Within DFT (PBEsol), monoclinic Ta$_{6}$C$_{5}$ (C2/m) is found to have a V/N of 11.8 Å3/atom.

A sheet of TlCuS (P4/nmm) (1 layer) was studied in r2SCAN+rVV10, where its VBM depth below vacuum equals 3.38 eV.

Sb substituting for Cd in MgCdSi2P4 (I-4) (1 in 4) was studied in hybrid DFT (HSE06) (remark: doubtful: it includes the strain energy of another functional's geometry), where its substitutional energy equals 2.81 eV.

An Ag-for-Mg substitution in LiNbO3-type magnesium titanium trioxide (R3c) (site fraction 1/8) was studied in DFT (r2SCAN), where its total magnetization of the cell equals 0.999 μ_B and its max. atomic spin moment m$_{s}$ equals 0.425 μ_B.